First-principles data

AlB7N6P2 (Pm), at 1.5 gigapascals
functional: DFT-LDA
density of states within about 0.4 eV of the Fermi level: 0.120 states/eV per atom

Ti5S8 (C2/m), -1.2% isotropic strain within the (001) plane
functional: TPSS
density of states within about 0.4 eV of the Fermi level: 0.542 states/eV per atom

Sn4Ge3Si5 (Cm)
functional: DFT-LDA
density of states within about 0.4 eV of the Fermi level: 0.062 states/eV per atom

Ag3InO2 (Cmce), -0.5% isotropic strain within the (100) plane
functional: DFT (PBEsol)
density of states within about 0.4 eV of the Fermi level: 0.118 states/eV per atom

molybdenum monophosphide (MoP) (P6_3/mmc)
functional: r2SCAN meta-GGA
density of states within about 0.4 eV of the Fermi level: 0.413 states/eV per atom

dimanganese silicate (Mn2SiO4) (Fd-3m)
functional: WC
remark: not the ground state; doubtful
density of states within about 0.4 eV of the Fermi level: 0.267 states/eV per atom
spin polarisation near the Fermi level: 47.92 %

NbTa2HfN4 (P3m1), P3m1 configuration, 20% heteroatomic pairs
functional: DFT (PBE)
density of states within about 0.4 eV of the Fermi level: 0.237 states/eV per atom

Ni4CoSi10 (R-3m), -2.25% [0001] uniaxial strain
functional: WC
density of states within about 0.4 eV of the Fermi level: 0.222 states/eV per atom

TaCrN2 (P4/mmm), ferromagnetic (100) planes stacked antiferromagnetically
functional: DFT (PBE)
density of states within about 0.4 eV of the Fermi level: 0.551 states/eV per atom
largest spin moment on one atom: 2.337 μB
energy relative to the ferromagnetic start: 106.6 meV per Cr atom

Sn2Ti2S5Se3 (Pm), -2.4% [100] uniaxial strain, lateral dimensions fixed
functional: DFT-LDA
density of states within about 0.4 eV of the Fermi level: 0.294 states/eV per atom

Al6CoPt5 (Cmmm)
functional: DFT (PBE)
density of states within about 0.4 eV of the Fermi level: 0.415 states/eV per atom
spin polarisation near the Fermi level: -10.19 %
largest spin moment on one atom: 0.828 μB

Ga4AgAu (Pmn2_1), +1.6% isotropic strain within the (010) plane
functional: DFT (PBE)
density of states within about 0.4 eV of the Fermi level: 0.333 states/eV per atom